Computed values

## sodium tetraiodoaluminate [I4̄]
r2SCAN+rVV10 results
elastic shear modulus: 1.6 GPa
E: 4.4 GPa